Task: estimate the PET-OMat-S (machine-learned potential) result for AlBO3 (R-3c) (on the lattice of GaBO3).
Answer: arithmetic mean of the Voigt and Reuss shear moduli 93.77 GPa, E_VRH 226.9 GPa, single-crystal elastic constant C11 338.2 GPa, single-crystal elastic constant C12 104.6 GPa, single-crystal elastic constant C13 27.81 GPa and single-crystal elastic constant C33 223.3 GPa

Q: What does SevenNet-0 (machine-learned potential) give for Mn2PI (#166) (remark: not the ground state; doubtful: it relaxed to a cell whose proportions differ from the given one's by over 8%)?
A: The arithmetic mean of the Voigt and Reuss shear moduli is 26.57 GPa, the E_VRH is 66.47 GPa, the single-crystal elastic constant C11 is 102.9 GPa, the single-crystal elastic constant C12 is 28.05 GPa, the single-crystal elastic constant C13 is 16.22 GPa and the single-crystal elastic constant C33 is 79.23 GPa.

Task: estimate the MACE-MPA-0 (machine-learned potential) result for HgO (F-43m).
Answer: arithmetic mean of the Voigt and Reuss shear moduli 5.23 GPa, E_VRH 15.37 GPa, single-crystal elastic constant C11 83.30 GPa, single-crystal elastic constant C12 80.74 GPa, single-crystal elastic constant C44 11.98 GPa and ν_H 0.469

Q: What does DFT-r2SCAN give for Y3InN4 (#139)?
A: The arithmetic mean of the Voigt and Reuss shear moduli is 113.1 GPa, the E_VRH is 277.0 GPa, the single-crystal elastic constant C11 is 308.1 GPa, the single-crystal elastic constant C12 is 91.91 GPa and the single-crystal elastic constant C13 is 103.7 GPa.

Q: What does r2SCAN+D3(BJ) give for Ga3PAsSb (#44)?
A: The arithmetic mean of the Voigt and Reuss shear moduli is 38.62 GPa, the E_VRH is 98.09 GPa, the ν_H is 0.270, the empirically predicted hardness H_V is 5.832 GPa and the polycrystalline longitudinal sound velocity is 4.873 km s⁻¹.

Q: What does r2SCAN+rVV10 give for GaAlP2 (P-4m2)?
A: The arithmetic mean of the Voigt and Reuss shear moduli is 54.04 GPa, the E_VRH is 135.3 GPa, the single-crystal elastic constant C11 is 173.4 GPa, the single-crystal elastic constant C12 is 33.60 GPa and the single-crystal elastic constant C13 is 66.12 GPa.

Q: What does PET-MAD-S 1.6 (machine-learned potential) give for ordered InP0.5As0.5 (#115)?
A: The arithmetic mean of the Voigt and Reuss shear moduli is 26.87 GPa, the E_VRH is 70.16 GPa, the single-crystal elastic constant C11 is 102.4 GPa, the single-crystal elastic constant C12 is 29.18 GPa, the single-crystal elastic constant C13 is 49.09 GPa and the single-crystal elastic constant C33 is 81.99 GPa.

Q: What does MACE-MPA-0 (machine-learned potential) give for Hf3Ti3PtAl2 (#38)?
A: The arithmetic mean of the Voigt and Reuss shear moduli is 50.46 GPa and the E_VRH is 134.2 GPa.

Task: estimate the PBE+D3(BJ) result for Sc2Te3 (scandium sesquitelluride) (#166).
Answer: arithmetic mean of the Voigt and Reuss shear moduli 22.50 GPa, E_VRH 55.40 GPa, single-crystal elastic constant C11 77.28 GPa, single-crystal elastic constant C12 18.67 GPa and single-crystal elastic constant C13 16.57 GPa

Task: estimate the SevenNet-0 (machine-learned potential) result for Mg5SnO6 (#12).
Answer: arithmetic mean of the Voigt and Reuss shear moduli 43.68 GPa, E_VRH 118.3 GPa, ν_H 0.354, polycrystalline longitudinal sound velocity 6.713 km s⁻¹, v_t (polycrystal) 3.194 km s⁻¹ and elastic-constant Debye temperature T_D 482.9 K

Task: estimate the SevenNet-0 (machine-learned potential) result for AuYSe2 (#156) (remark: doubtful: it relaxed to a cell whose proportions differ from the given one's by over 8%).
Answer: arithmetic mean of the Voigt and Reuss shear moduli 7.64 GPa, E_VRH 20.67 GPa, single-crystal elastic constant C11 58.13 GPa, single-crystal elastic constant C12 34.62 GPa, single-crystal elastic constant C13 8.18 GPa and single-crystal elastic constant C33 24.71 GPa

Q: What does DFT-r2SCAN give for In2GaSb2As (#44)?
A: The arithmetic mean of the Voigt and Reuss shear moduli is 26.60 GPa, the E_VRH is 67.75 GPa, the ν_H is 0.274, the empirically predicted hardness H_V is 4.016 GPa, the polycrystalline longitudinal sound velocity is 3.922 km s⁻¹ and the v_t (polycrystal) is 2.189 km s⁻¹.

Q: What does MACE-MPA-0 (machine-learned potential) give for Au2CuInSn4 (P2/m)?
A: The arithmetic mean of the Voigt and Reuss shear moduli is 11.17 GPa, the E_VRH is 31.37 GPa, the ν_H is 0.405, the polycrystalline longitudinal sound velocity is 2.796 km s⁻¹, the v_t (polycrystal) is 1.119 km s⁻¹ and the elastic-constant Debye temperature T_D is 130.2 K.

Task: estimate the PET-OMat-S (machine-learned potential) result for Hg4Zn4S7Se (P3m1).
Answer: arithmetic mean of the Voigt and Reuss shear moduli 21.98 GPa, E_VRH 58.25 GPa, single-crystal elastic constant C11 80.33 GPa, single-crystal elastic constant C12 40.83 GPa, single-crystal elastic constant C13 38.23 GPa and single-crystal elastic constant C33 108.0 GPa

Q: What does SevenNet-l3i5 (machine-learned potential) give for TiSiN2O (#9)?
A: The arithmetic mean of the Voigt and Reuss shear moduli is 42.53 GPa, the E_VRH is 113.7 GPa, the ν_H is 0.337, the polycrystalline longitudinal sound velocity is 7.912 km s⁻¹, the v_t (polycrystal) is 3.923 km s⁻¹ and the elastic-constant Debye temperature T_D is 538.6 K.

Task: estimate the PET-MAD-S 1.6 (machine-learned potential) result for AgInB4C4 (P2/m).
Answer: arithmetic mean of the Voigt and Reuss shear moduli 58.88 GPa and E_VRH 154.8 GPa

Task: estimate the DFT-PBE result for pyrite-type magnesium ditelluride.
Answer: arithmetic mean of the Voigt and Reuss shear moduli 21.87 GPa, E_VRH 55.04 GPa, single-crystal elastic constant C11 65.12 GPa, single-crystal elastic constant C12 24.39 GPa and single-crystal elastic constant C44 22.93 GPa

Q: What does PET-OMat-S (machine-learned potential) give for MoRu (#123)?
A: The arithmetic mean of the Voigt and Reuss shear moduli is 103.0 GPa, the E_VRH is 273.1 GPa, the single-crystal elastic constant C11 is 433.4 GPa, the single-crystal elastic constant C12 is 115.3 GPa, the single-crystal elastic constant C13 is 223.5 GPa and the single-crystal elastic constant C33 is 358.9 GPa.

Q: What does PET-OMAD-S (machine-learned potential) give for Ga4PN3 (#215)?
A: The arithmetic mean of the Voigt and Reuss shear moduli is 78.31 GPa, the E_VRH is 198.3 GPa, the single-crystal elastic constant C11 is 211.9 GPa, the single-crystal elastic constant C12 is 105.9 GPa, the single-crystal elastic constant C44 is 101.7 GPa and the ν_H is 0.266.

Q: What does MACE-MPA-0 (machine-learned potential) give for Cr3Co3Bi2 (#187)?
A: The arithmetic mean of the Voigt and Reuss shear moduli is 17.37 GPa, the E_VRH is 46.87 GPa, the single-crystal elastic constant C11 is 52.17 GPa, the single-crystal elastic constant C12 is 39.86 GPa, the single-crystal elastic constant C13 is 39.17 GPa and the single-crystal elastic constant C33 is 179.8 GPa.

Q: What does MACE-MPA-0 (machine-learned potential) give for ordered Hf0.5Zr1.5RuN3 (#164)?
A: The arithmetic mean of the Voigt and Reuss shear moduli is 95.55 GPa, the E_VRH is 252.5 GPa, the single-crystal elastic constant C11 is 362.3 GPa, the single-crystal elastic constant C12 is 157.2 GPa, the single-crystal elastic constant C13 is 153.1 GPa and the single-crystal elastic constant C33 is 482.1 GPa.

Q: What does DFT (LDA) give for YScN2 (#123)?
A: The arithmetic mean of the Voigt and Reuss shear moduli is 148.3 GPa, the E_VRH is 356.0 GPa, the single-crystal elastic constant C11 is 391.9 GPa, the single-crystal elastic constant C12 is 103.4 GPa, the single-crystal elastic constant C13 is 96.83 GPa and the single-crystal elastic constant C33 is 404.1 GPa.

Q: What does PET-OMat-S (machine-learned potential) give for CdHg5Te6 (#6)?
A: The arithmetic mean of the Voigt and Reuss shear moduli is 15.78 GPa, the E_VRH is 41.02 GPa, the ν_H is 0.300, the polycrystalline longitudinal sound velocity is 2.798 km s⁻¹, the v_t (polycrystal) is 1.497 km s⁻¹ and the elastic-constant Debye temperature T_D is 149.4 K.

Q: What does SevenNet-l3i5 (machine-learned potential) give for Sn2SeO3 (#166)?
A: The arithmetic mean of the Voigt and Reuss shear moduli is 34.14 GPa, the E_VRH is 87.54 GPa, the single-crystal elastic constant C11 is 103.9 GPa, the single-crystal elastic constant C12 is 35.24 GPa, the single-crystal elastic constant C13 is 48.10 GPa and the single-crystal elastic constant C33 is 143.5 GPa.

Q: What does PET-OMat-S (machine-learned potential) give for Mo3CrN4 (P2/m)?
A: The arithmetic mean of the Voigt and Reuss shear moduli is 204.1 GPa, the E_VRH is 506.7 GPa, the ν_H is 0.241, the polycrystalline longitudinal sound velocity is 8.380 km s⁻¹, the v_t (polycrystal) is 4.893 km s⁻¹ and the elastic-constant Debye temperature T_D is 759.2 K.

Task: estimate the DFT (LDA) result for Al2NP (#160).
Answer: arithmetic mean of the Voigt and Reuss shear moduli 59.51 GPa, E_VRH 152.3 GPa, single-crystal elastic constant C11 191.2 GPa, single-crystal elastic constant C12 63.31 GPa, single-crystal elastic constant C13 65.89 GPa and single-crystal elastic constant C33 280.5 GPa

Q: What does PET-MAD-S 1.6 (machine-learned potential) give for Cd6SSe3Te2 (C2/m)?
A: The arithmetic mean of the Voigt and Reuss shear moduli is 26.23 GPa, the E_VRH is 67.73 GPa, the ν_H is 0.291, the polycrystalline longitudinal sound velocity is 3.617 km s⁻¹, the v_t (polycrystal) is 1.963 km s⁻¹ and the elastic-constant Debye temperature T_D is 224.9 K.

Task: estimate the SevenNet-0 (machine-learned potential) result for ThCo2H2 (#191).
Answer: arithmetic mean of the Voigt and Reuss shear moduli 22.76 GPa, E_VRH 64.54 GPa, single-crystal elastic constant C11 164.4 GPa, single-crystal elastic constant C12 121.2 GPa, single-crystal elastic constant C13 106.0 GPa and single-crystal elastic constant C33 182.0 GPa

Task: estimate the DFT (LDA) result for MgSnN2 (P3m1) (remark: doubtful).
Answer: arithmetic mean of the Voigt and Reuss shear moduli 65.80 GPa, E_VRH 168.2 GPa, single-crystal elastic constant C11 232.5 GPa, single-crystal elastic constant C12 94.13 GPa, single-crystal elastic constant C13 66.77 GPa and single-crystal elastic constant C33 220.9 GPa

Q: What does PET-OMat-S (machine-learned potential) give for VMoGeSi3 (#38)?
A: The arithmetic mean of the Voigt and Reuss shear moduli is 132.1 GPa, the E_VRH is 315.8 GPa, the ν_H is 0.195, the polycrystalline longitudinal sound velocity is 7.537 km s⁻¹, the v_t (polycrystal) is 4.640 km s⁻¹ and the elastic-constant Debye temperature T_D is 637.0 K.

Task: estimate the DFT-PBEsol result for gahnite (zinc aluminate).
Answer: arithmetic mean of the Voigt and Reuss shear moduli 103.7 GPa, E_VRH 265.7 GPa, single-crystal elastic constant C11 290.9 GPa, single-crystal elastic constant C12 157.4 GPa and single-crystal elastic constant C44 139.4 GPa
Measurements on it find a shear modulus of 95.1 GPa (gahnite, Voigt-Reuss-Hill average, Brillouin scattering), a Young's modulus of 242 GPa (spinel, ceramic, fully dense), a C11 of 295 GPa (spinel, single crystal, 298 K, Brillouin scattering), a C12 of 163 GPa (spinel, single crystal, 298 K, Brillouin scattering) and a C44 of 139 GPa (spinel, single crystal, 298 K, Brillouin scattering).

Q: What does PET-OMAD-S (machine-learned potential) give for ordered Hf0.25Zr0.75Si2 (#38)?
A: The arithmetic mean of the Voigt and Reuss shear moduli is 93.25 GPa, the E_VRH is 224.9 GPa, the ν_H is 0.206, the polycrystalline longitudinal sound velocity is 6.601 km s⁻¹, the v_t (polycrystal) is 4.016 km s⁻¹ and the elastic-constant Debye temperature T_D is 522.0 K.